1. the gas-phase dissociative electron attachment e⁻ + GeCl2(OEt) → GeCl(OEt)⁻ + Cl: ωB97M-V//ωB97X-D3(BJ) (remark: not checked against measurements) thermochemical threshold at 0 K 1.02 eV
2. the gas-phase dissociative electron attachment e⁻ + IrH(PF3)4 → Ir(PF3)4⁻ + H: ωB97M-V//ωB97X-D3(BJ) (remark: not checked against measurements) thermochemical threshold at 0 K -0.36 eV
3. gas-phase ion-pair process e⁻ + ZrCl(NH2)2 → ZrCl(NH2)⁺ + NH2⁻ + e⁻: r2SCAN-D4//ωB97X-D3(BJ) (remark: not checked against measurements) thermochemical threshold at 0 K 10.41 eV
4. the gas-phase dissociative electron attachment e⁻ + Sc(NH2) → Sc + NH2⁻: ωB97M-V//ωB97X-D3(BJ) (remark: not checked against measurements) thermochemical threshold at 0 K 2.91 eV
5. reaction IrO2(OH)2(g) + e⁻ → IrO(OH)2(g) + O⁻(g): CCSD(T)//ωB97X-D3(BJ) (remark: not checked against measurements; some of this molecule's thresholds have a large triples correction) thermochemical threshold at 0 K 1.83 eV
6. Ni(PF3)3⁻ formation through loss of neutral PF3 in DEA to gaseous Ni(PF3)4: r2SCAN-D4//ωB97X-D3(BJ) (remark: not checked against measurements) thermochemical threshold at 0 K -0.14 eV
7. Br atom elimination from SnClBr upon gas-phase electron capture to leave the SnCl⁻ anion: PBE0-D3(BJ)//ωB97X-D3(BJ) (remark: not checked against measurements) thermochemical threshold at 0 K 2.02 eV
8. Br⁺ fragment ion production via e⁻ + AlBr2I → AlBrI + Br⁺ + 2e⁻ in the gas phase: B2GP-PLYP-D3(BJ)//ωB97X-D3(BJ) (remark: not checked against measurements) thermochemical threshold at 0 K 15.77 eV
9. the gas-phase dissociative electron attachment e⁻ + PtOF2 → PtF2⁻ + O: CCSD(T)//ωB97X-D3(BJ) (remark: not checked against measurements) thermochemical threshold at 0 K -0.79 eV
10. gas-phase electron–ZrF3Cl collision process yielding the ZrF2Cl⁺ fragment ion, a neutral F atom and 2 free electrons: r2SCAN-D4//ωB97X-D3(BJ) (remark: not checked against measurements) thermochemical threshold at 0 K 14.49 eV
11. F⁺ fragment ion production via e⁻ + AlF2(NH2) → AlF(NH2) + F⁺ + 2e⁻ in the gas phase: ωB97M-V//ωB97X-D3(BJ) (remark: not checked against measurements) thermochemical threshold at 0 K 24.25 eV
12. the gas-phase dissociative electron attachment e⁻ + RuH2Cl → RuH2 + Cl⁻: r2SCAN-D4//ωB97X-D3(BJ) (remark: not checked against measurements; a species has a lower, rearranged form) thermochemical threshold at 0 K -0.01 eV
13. gas-phase ion-pair process e⁻ + Ga(NH2)2 → Ga(NH2)⁺ + NH2⁻ + e⁻: r2SCAN-D4//ωB97X-D3(BJ) (remark: not checked against measurements) thermochemical threshold at 0 K 9.66 eV
14. gas-phase ion-pair formation e⁻ + AlMe3(NH3) → AlMe3⁻ + NH3⁺ + e⁻: PBE0-D3(BJ)//ωB97X-D3(BJ) (remark: not checked against measurements) thermochemical threshold at 0 K 11.00 eV
15. Cl atom elimination from ZnCl2 upon gas-phase electron capture to leave the ZnCl⁻ anion: B2GP-PLYP-D3(BJ)//ωB97X-D3(BJ) (remark: not checked against measurements) thermochemical threshold at 0 K 2.21 eV
16. gas-phase dissociative ionization e⁻ + Ir(EtCp)(CO) → Ir(CO)⁺ + EtCp + 2 e⁻: PBE0-D3(BJ)//ωB97X-D3(BJ) (remark: not checked against measurements; a ground state's spin is unsure) thermochemical threshold at 0 K 11.81 eV
17. loss of a neutral Al atom on electron ionization of gaseous Al(SiH3) to leave SiH3⁺ and 2 free electrons: B2GP-PLYP-D3(BJ)//ωB97X-D3(BJ) (remark: not checked against measurements) thermochemical threshold at 0 K 10.40 eV
18. the gas-phase dissociative electron attachment e⁻ + HfH3(SH) → HfH2(SH)⁻ (rearranged) + H: ωB97M-V//ωB97X-D3(BJ) (remark: not checked against measurements) thermochemical threshold at 0 K -0.01 eV
19. the gas-phase dissociative ionization e⁻ + CF3CH2 → CF3CH⁺ (rearranged) + H + 2 e⁻, parent molecule: 2,2,2-trifluoroethyl radical: CCSD(T)//ωB97X-D3(BJ) (remark: not checked against measurements) thermochemical threshold at 0 K 12.58 eV
20. gas-phase ion-pair formation e⁻ + SiPh(OMe)3 → Si(OMe)3⁺ + Ph⁻ + e⁻: r2SCAN-D4//ωB97X-D3(BJ) (remark: not checked against measurements) thermochemical threshold at 0 K 9.57 eV
21. the gas-phase dissociative ionization e⁻ + Al(iBu)Cl2 → AlCl2 + iBu⁺ (rearranged) + 2 e⁻: CCSD(T)//ωB97X-D3(BJ) (remark: not checked against measurements) thermochemical threshold at 0 K 10.03 eV
22. the gas-phase ion-pair formation e⁻ + RuF2(NH2) → RuF2⁻ + NH2⁺ + e⁻: PBE0-D3(BJ)//ωB97X-D3(BJ) (remark: not checked against measurements; a ground state's spin is unsure) thermochemical threshold at 0 K 11.34 eV
23. the gas-phase dissociative ionization e⁻ + H2O → OH⁺ + H + 2 e⁻: CCSD(T)//ωB97X-D3(BJ) (remark: not checked against measurements) thermochemical threshold at 0 K 17.96 eV
24. F⁺ fragment ion production via e⁻ + NbF3Cl2 → NbF2Cl2 + F⁺ + 2e⁻ in the gas phase: r2SCAN-D4//ωB97X-D3(BJ) (remark: not checked against measurements) thermochemical threshold at 0 K 22.65 eV
25. the gas-phase dissociative ionization e⁻ + Si(OH)2(OEt) → Si(OH)(OEt) + OH⁺ + 2 e⁻: B2GP-PLYP-D3(BJ)//ωB97X-D3(BJ) (remark: not checked against measurements) thermochemical threshold at 0 K 16.32 eV
26. gas-phase dissociative ionization e⁻ + dmp → CH2NMe2⁺ + C2H4 + 2 e⁻, parent molecule: 3-dimethylaminopropyl radical: PBE0-D3(BJ)//ωB97X-D3(BJ) (remark: not checked against measurements) thermochemical threshold at 0 K 6.36 eV
27. the gas-phase dissociative electron attachment e⁻ + MgEt(NH2) → Mg(NH2)⁻ + C2H5: r2SCAN-D4//ωB97X-D3(BJ) (remark: not checked against measurements) thermochemical threshold at 0 K 1.18 eV
28. gas-phase electron-impact dissociative ionization Mo(CO)3 + e⁻ → CO⁺ + Mo(CO)2 + 2e⁻: PBE0-D3(BJ)//ωB97X-D3(BJ) (remark: not checked against measurements; a ground state's spin is unsure) thermochemical threshold at 0 K 16.67 eV
29. gas-phase electron–WF2Cl collision process yielding the WFCl⁺ fragment ion, a neutral F atom and 2 free electrons: ωB97M-V//ωB97X-D3(BJ) (remark: not checked against measurements) thermochemical threshold at 0 K 13.84 eV
30. polar dissociation of an isolated SbF2 molecule to SbF⁺ and F⁻ by electron impact: CCSD(T)//ωB97X-D3(BJ) (remark: not checked against measurements) thermochemical threshold at 0 K 9.76 eV
31. reaction RuCl2(CO)(g) + e⁻ → RuCl(CO)(g) + Cl⁻(g): CCSD(T)//ωB97X-D3(BJ) (remark: not checked against measurements; a ground state's spin is unsure) thermochemical threshold at 0 K -0.19 eV
32. the gas-phase dissociative ionization e⁻ + PCl2(NCO) → PCl2 + NCO⁺ + 2 e⁻: ωB97M-V//ωB97X-D3(BJ) (remark: not checked against measurements) thermochemical threshold at 0 K 15.26 eV